Calculated properties

elementary step Si₂H₆_ad → 2 SiH₃_ad on Ru(101̄5) with a Si precoverage of 5.9 × 10¹⁴ atoms/cm², 1.35 nm² of surface per periodic cell by harmonic transition-state theory on optB88-vdW//rev-vdW-DF2 (remark: the same calculation in rev-vdW-DF2 missed its lab check on clean surfaces' barriers) => log10 of the reverse reaction rate per site in s⁻¹ at unit coverages and 300 °C -1.6, log10 γ at 300 °C, γ = reaction probability per gas-surface collision 0.0
reaction Co(tmeda)Cl2* → CoCl2* + tmeda* on Si-terminated CoSi2(111), tmeda: tetramethylethylenediamine by harmonic transition-state theory on optB88-vdW//rev-vdW-DF2 (remark: the same calculation in rev-vdW-DF2 missed its lab check on barriers; a lower minimum than the products' lies just after the saddle) => log10 of the reverse reaction rate per site in s⁻¹ at unit coverages and 300 °C 3.8
reaction AlCpCl* → AlCl* + (Cp)* on Al/Ru-terminated RuAl(110) by harmonic transition-state theory on optB88-vdW//rev-vdW-DF2 (remark: the same calculation in rev-vdW-DF2 missed its lab check on barriers) => log10 of the reverse reaction rate per site in s⁻¹ at unit coverages and 300 °C 9.2
the reaction BBr2* → BBr* + Br* on Mo(110) by harmonic transition-state theory on rev-vdW-DF2 (remark: this method missed its lab check on barriers; no saddle, as the path falls straight to the products; a reactant or product has no intact minimum) => log10 of the reverse reaction rate per site in s⁻¹ at unit coverages and 300 °C 0.7
reaction Ir(EtCp)(chd)* + H* → Ir(chd)* + EtCpH* on Ir(100), EtCpH: 1-ethylcyclopentadiene, chd: 1,3-cyclohexadiene by harmonic transition-state theory on r2SCAN+rVV10//rev-vdW-DF2 (remark: the same calculation in rev-vdW-DF2 missed its lab check on barriers; only an estimate, as no saddle converged) => log10 of the reverse reaction rate per site in s⁻¹ at unit coverages and 300 °C -18.1
*Al(CH₃)₂Cl → *Al(CH₃)₂ + *Cl over Co(0001) by harmonic transition-state theory on rev-vdW-DF2 (remark: this method missed its lab check on barriers; it probably has a faster way to split; only an estimate, as no saddle converged; a reactant or product has no intact minimum; further bonds break past the saddle) => log10 of the reverse reaction rate per site in s⁻¹ at unit coverages and 300 °C 0.4
cleavage of SiH₂Cl₂* into SiH₂Cl* and Cl* on the (100) face of Co/Si-terminated CoSi predosed with 0.6 iPr-dad per square nanometre, 1.56 nm² cell, iPr-dad: 1,4-diisopropyl-1,4-diazabutadiene by harmonic transition-state theory on optB88-vdW//rev-vdW-DF2 (remark: the same calculation in rev-vdW-DF2 missed its lab check on clean surfaces' barriers; the barrier may be far too high, as the path may not begin at the reactant's lowest pose) => log10 of the reverse reaction rate per site in s⁻¹ at unit coverages and 300 °C 7.0, log10 of the reactive sticking probability at 300 °C, assuming no blocking by the layer 0.0
elementary step Si₃H₈(ads) + F(ads) → SiH₃SiH₂SiH₂(ads) + HF(ads) on tetragonal MoSi₂(110) (Mo/Si termination) by harmonic transition-state theory on rev-vdW-DF2 (remark: this method missed its lab check on barriers; a bond is so stretched that an adsorbate may be little more than its pieces) => log10 of the reverse reaction rate per site in s⁻¹ at unit coverages and 300 °C 9.2